Computed values

r2SCAN meta-GGA gives rhombohedral Sc4TiMn2Ni (space group #166) a D_calc of 4.42 g/cc, a decomposition energy (negative if stable) of 19 meV atom⁻¹, an E_coh per atom of 4.15 eV atom⁻¹ and a density of states at the Fermi level of 0.88 per eV per atom.

r2SCAN meta-GGA gives KNaRu2O6 (space group P4/mmm) a D_calc of 5.24 g/cc, a decomposition energy (negative if stable) of 77 meV atom⁻¹ and an E_coh per atom of 4.50 eV atom⁻¹.